Computed values

* polar orthorhombic (Pca21) HfO2 with Sc on 3.12% of the cation sites and H on 1.56% of the anion sites, stress-free, one quasi-random Hf31ScO63H cell, uniform polarization reversal through the tetragonal structure: r2SCAN+rVV10 V/N_cation at the transition state 33.07 Å^3, calculated energy gap (at the transition state) 5.01 eV
* HfO2:(Sc,Mo) in the polar Pca2₁ phase, on 6.25% and 3.12% of cation sites respectively, zero stress, one Hf29Sc2MoO64 special quasirandom structure (SQS): r2SCAN+rVV10 unit-cell volume per cation site 33.00 Å^3, mean polar displacement of the anions from their fluorite sites 0.282 Å
* polar orthorhombic (Pca21) HfO2 with N on 3.12% of the anion sites and F on 3.12% of the anion sites, stress-free, Hf32O60N2F2 cell, uniform polarization reversal with the polar and spacer layers swapping roles: r2SCAN+rVV10 (remark: another path to the same state is lower) V/N_cation at the transition state 35.10 Å^3, calculated energy gap (at the transition state) 4.93 eV
* polar orthorhombic (Pca21) ZrO2 with N on 3.12% of the anion sites and compensating vacancies on 1.56% of the O sites, (111) film, biaxial strain of +2%, Zr32O61N2 cell, homogeneous reversal via Pbcm in which oxygen passes through the cation planes: r2SCAN+rVV10 V/N_cation at the transition state 34.24 Å^3, calculated energy gap (at the transition state) 3.20 eV
* vacancy-compensated Zn-doped Pca2₁ ZrO2, Zn on 3.12% of cation sites and vacancies on 1.56% of O sites, (111) film, +2% biaxial strain, Zr31ZnO63 SQS cell, homogeneous polarization switching via Pbcm with O crossing the cation planes: r2SCAN+rVV10 V/N_cation at the transition state 34.14 Å^3, calculated energy gap (at the transition state) 3.76 eV
* vacancy-compensated La-doped Pca2₁ HfO2, La on 6.25% of cation sites and vacancies on 1.56% of O sites, Hf30La2O63 SQS supercell, one configuration, matched to the polar phase's (111) plane at -1% biaxial strain, own lowest-energy orientation: r2SCAN+rVV10 unit-cell volume per cation site 33.44 Å^3, mean in-plane stress (tensile positive) -3.6 GPa
* non-polar orthorhombic (Pbcn) Hf0.5Zr0.5O2 with Se on 6.25% of the anion sites, stress-free, one quasi-random Hf16Zr16O60Se4 cell: r2SCAN+rVV10 unit-cell volume per cation site 38.13 Å^3
* B4 Zn0.67Mg0.33O with 8.33% Se occupancy of the anion site, 0 GPa, one Zn32Mg16O44Se4 quasirandom supercell, lowest of the unconstrained ferroelectric switching paths found, 48 formula units: r2SCAN+rVV10 V/N_cation at the transition state 25.35 Å^3, saddle-point c/a ratio 1.608, calculated energy gap (at the transition state) 1.79 eV
* non-polar orthorhombic (Pbcn) Hf0.5Zr0.5O2 with Al on 12.5% of the cation sites and Mo on 6.25% of the cation sites, stress-free, one quasi-random Hf13Zr13Al4Mo2O64 cell: r2SCAN+rVV10 unit-cell volume per cation site 35.00 Å^3
* polar orthorhombic (Pca21) ZrO2 with La on 6.25% of the cation sites and compensating vacancies on 1.56% of the O sites, (111) film at +2% biaxial strain, one quasi-random Zr30La2O63 cell, lowest unconstrained path found for polarization reversal in 32 formula units: r2SCAN+rVV10 V/N_cation at the transition state 35.09 Å^3, calculated energy gap (at the transition state) 3.79 eV
* polar orthorhombic (Pca21) HfO2 with Ca on 6.25% of the cation sites and compensating vacancies on 3.12% of the O sites, (001) film at 0% biaxial strain, one quasi-random Hf30Ca2O62 cell, lowest unconstrained path found for polarization reversal in 32 formula units: r2SCAN+rVV10 V/N_cation at the transition state 33.54 Å^3, calculated energy gap (at the transition state) 4.07 eV
* layered hexagonal (held flat) AlN with Mg on 8.33% of the cation sites and Hf on 8.33% of the cation sites, clamped to the wurtzite phase's (0001) plane at +3% biaxial strain, one quasi-random Al40Mg4Hf4N48 cell: r2SCAN+rVV10 unit-cell volume per cation site 19.98 Å^3, unit-cell c/a ratio 1.324, mean in-plane stress (tensile positive) -11.4 GPa
* aluminum-substituted ZrO2 in the polar oIII phase (Pca2_1, 12.5 cat.% dopant aggregated on neighboring cation sites, compensated by V_O on 3.12% of the O sublattice), mechanically free, Zr28Al4O62 cell, lowest of the unconstrained pathways found for reversing the polarization of 32 formula units: r2SCAN+rVV10 V/N_cation at the transition state 33.33 Å^3, calculated energy gap (at the transition state) 3.80 eV
* polar orthorhombic (Pca21) ZrO2, (011) film at +1% in-plane biaxial strain, single-domain switching, polar and nonpolar (spacer) layers trading places: r2SCAN+rVV10 V/N_cation at the transition state 34.43 Å^3, calculated energy gap (at the transition state) 4.74 eV
* antipolar orthorhombic (Pbca) ZrO2 doped with 6.25 cat.% Ga, charge-compensated by oxygen vacancies on 1.56% of the O sites, Zr30Ga2O63 SQS supercell, one configuration, matched to the polar phase's (111) plane at -3% biaxial strain, own lowest-energy orientation: r2SCAN+rVV10 unit-cell volume per cation site 32.45 Å^3, mean in-plane stress (tensile positive) -11.4 GPa
* polar orthorhombic (Pca21) HfO2 with La on 9.38% of the cation sites and V on 9.38% of the cation sites, stress-free, one quasi-random Hf26La3V3O64 cell: r2SCAN+rVV10 (remark: the polar phase is strongly distorted) unit-cell volume per cation site 34.53 Å^3, mean polar displacement of the anions from their fluorite sites 0.180 Å
* HfO2:(Si,Sn) in the polar Pca2₁ phase, on 3.12% and 3.12% of cation sites respectively, σ = 0, Hf30SiSnO64 SQS (one configuration), homogeneous P reversal through Pbcm, O anions traversing the metal planes: r2SCAN+rVV10 V/N_cation at the transition state 32.31 Å^3, calculated energy gap (at the transition state) 4.32 eV